Simulation summary

- Ruddlesden-Popper distrontium titanate [I4/mmm]: HSE06 hybrid DFT complexity factor of the electrons in HSE06 4.9, electron mass in HSE06, in the lightest direction 0.42 mₑ, least vertical distance from the electrons' band to the next, near its edge, in HSE06 0.84 eV, assured complexity factor of the electrons in HSE06 3.4, assured density-of-states mass of the electrons in HSE06 1.38 mₑ, least vertical distance from the electrons' band to the next, near its edge, in HSE06, up to 5 eV 0.84 eV
- Al6Be8Mg3Ge2N16 [P-3m1]: HSE06 hybrid DFT complexity factor of the electrons in HSE06 1, electron mass in HSE06, in the lightest direction 0.35 mₑ, electron mass in HSE06, in the heaviest direction 0.54 mₑ, least vertical distance from the electrons' band to the next, near its edge, in HSE06 0.25 eV, assured complexity factor of the electrons in HSE06 1, assured density-of-states mass of the electrons in HSE06 0.38 mₑ
- Ga4Ge3O12 [P2/m]: HSE06 hybrid DFT complexity factor of the electrons in HSE06 1, electron mass in HSE06, in the lightest direction 0.26 mₑ, electron mass in HSE06, in the heaviest direction 0.33 mₑ, least vertical distance from the electrons' band to the next, near its edge, in HSE06 1.44 eV, assured complexity factor of the electrons in HSE06 1, assured density-of-states mass of the electrons in HSE06 0.29 mₑ
- cadmium aluminum oxide [R-3m]: HSE06 hybrid DFT complexity factor of the electrons in HSE06 1, electron mass in HSE06, in the lightest direction 0.30 mₑ, electron mass in HSE06, in the heaviest direction 0.40 mₑ, least vertical distance from the electrons' band to the next, near its edge, in HSE06 2.78 eV, assured complexity factor of the electrons in HSE06 1, assured density-of-states mass of the electrons in HSE06 0.33 mₑ